According to HSE06, SnTiBa2O6 (No. 123) has a calculated E_gap of 3.2 eV.